{"compound": "HfTi7N8", "space_group": "C2/m", "method": "GFN1-xTB (tight binding)", "K_0 [GPa]": 226}
{"compound": "In2V2O7", "space_group": "C2/m", "method": "PET-OMat-S (machine-learned potential)", "K_0 [GPa]": 119}